First-principles data

SevenNet-l3i5 (machine-learned potential) predicts that zinc substituting for gallium in cubic Fe-Rh-Co-Ga compound FeRhCoGa [#216] (1 in every 8 substituted) has a substitution energy of 0.57 eV. GGA-PBEsol gives the neutral cobalt vacancy in tetragonal Rh-Co-Ni-Al compound RhCo2Ni3Al6 [#123] (pure-element reservoirs, 48-atom supercell) a formation energy of 1.18 eV. HSE predicts that monoclinic W-Co-Ni-Rh compound W2Co2NiRh [#5] has a calculated band gap of 0.00 eV. HSE predicts that neutral nitrogen in an interstitial position in hexagonal LaFe3Ge2 (lanthanum iron germanide) [#194] (supercell of 36 atoms) has a density of states within about 0.4 eV of the Fermi level of 0.401 states/eV per atom, a spin polarisation near the Fermi level of -20.81 % and a largest spin moment on one atom of 3.095 μB. MACE-MPA-0 (machine-learned potential) predicts that S substituting for O (1-fold site) in Ag3AsO4 [R3c] (1 in 16) has a substitution energy of 1.17 eV. r²SCAN gives the (110) surface of B4CO4 [I-4] (4.0 Å film) a surface energy of 0.46 J/m2. BEEF-vdW predicts that neutral antisite selenium on the tin sublattice (next to 5 S and 1 Se) in monoclinic HfS7SeSn3 [#8] (pure-element reservoirs, 24-atom supercell) (remark: doubtful: it includes the strain energy of another functional's geometry) has a formation energy of 2.09 eV. r²SCAN gives the (100) tetragonal GeHfO4 surface [#113] (11.6 Å thick) a calculated band gap of 3.70 eV. AM05 gives the (101) tetragonal Ta-Rh-Pt compound Ta5Rh4Pt surface [#123] (11.2 Å thick) a density of states within about 0.2 eV of the Fermi level of 0.784 states/eV per atom. mBEEF gives Ga3AlAs2Sb2 [C2] a calculated widest gap near the Fermi level of 0.849 eV and a calculated gap between filled and empty levels of 0.849 eV. MS1 gives neutral hydrogen in an interstitial position in rhombohedral ZnO (zinc oxide) [#160] (supercell size: 32 atoms, chemical potential limit: O-rich) (remark: doubtful: it includes the strain energy of another functional's geometry) a formation energy of 1.61 eV. GGA-PBEsol predicts that a (010) slab of monoclinic La6Co2N (lanthanum cobalt nitride) [#12] (7.7 Å thick) has a surface energy of 0.68 J/m2.